Computed values

- Al14.6Si14.3Ta5.9O65.2 glass: HSE06 hybrid DFT (remark: a learned potential made the glass) theoretical gap with tail states 5.286 eV
- Si–Al–O–N glass (30.5 at.% Si, 5.8 at.% Al, 51.6 at.% O and 12.1 at.% N): r2SCAN meta-GGA (remark: a learned potential made the glass) theoretical gap with tail states 4.094 eV